Simulation summary

When Y8Si11 (space group #44) is calculated with DFT (r2SCAN), the magnetization M is 0.00 μ_B/atom.
When TiAg2Te3 (space group #12) is calculated with DFT (r2SCAN), the magnetization M is 0.00 μ_B/atom.
When chalcopyrite BeSiSb2 is calculated with HSEsol, the magnetization M is 0.00 μ_B/atom.
We ran DFT (r2SCAN) on CdIn5O8 (space group F-43m) and found that its magnetization M is 0.00 μ_B/atom.
When Sc4Co7Ge6 (space group Im-3m) is calculated with DFT (r2SCAN), the magnetization M is 0.00 μ_B/atom.
We ran DFT (r2SCAN) on TiLaN2 (space group #166) and found that its magnetization M is 0.00 μ_B/atom.
When ZrCa6O8 (space group #225) is calculated with hybrid DFT (HSE06), the magnetization M is 0.00 μ_B/atom.
We ran r2SCAN+rVV10 on SnGa5Sb3Te (space group #1) and found that its magnetization M is 0.00 μ_B/atom.
We ran r2SCAN+rVV10 on Th2Zn2Te (space group R-3m) and found that its magnetization M is 0.00 μ_B/atom.
When Ta2Te3 (space group #12) is calculated with vdW-DF-cx, the magnetization M is 0.00 μ_B/atom.
When SiPN3 (space group #4) is calculated with DFT (r2SCAN), the magnetization M is 0.00 μ_B/atom.
When Ni2LaAsN (space group #63) is calculated with DFT (r2SCAN), the magnetization M is 0.00 μ_B/atom.
When Fe3Mn2Ge (space group #194) is calculated with DFT (r2SCAN) (remark: the magnetic order is undecided), the magnetization M is 2.40 μ_B/atom.
When Ga3Y10Te3 (space group #189) is calculated with r2SCAN+rVV10 (remark: the magnetic order is undecided), the magnetization M is 0.00 μ_B/atom.
When hafnon (HfSiO4) is calculated with r2SCAN0, the magnetization M is 0.00 μ_B/atom.
When La3AsS2 (space group Immm) is calculated with DFT (r2SCAN), the magnetization M is 0.00 μ_B/atom.
When NbTi2Si2 (space group #127) is calculated with DFT (r2SCAN), the magnetization M is 0.00 μ_B/atom.
We ran r2SCAN+U on SrFeP2O7 (space group P21/c) and found that its magnetization M is 0.00 μ_B/atom.
We ran DFT (PBEsol) on Tl3O4 (space group #227) and found that its magnetization M is 0.00 μ_B/atom.
We ran DFT (r2SCAN) on Ca11Fe2N10 (space group Cm) (remark: the magnetic order is undecided) and found that its magnetization M is 0.00 μ_B/atom.
We ran DFT (r2SCAN) on CaAs2P (space group #2) and found that its magnetization M is 0.00 μ_B/atom.
When Zn3Mo (space group #139) is calculated with DFT (r2SCAN), the magnetization M is 0.00 μ_B/atom.
When HgP2 (space group #194) is calculated with r2SCANh, the magnetization M is 0.00 μ_B/atom.
When Tm3CS2 (space group #71) is calculated with DFT (r2SCAN) (remark: 4f moments left out), the magnetization M is 0.00 μ_B/atom.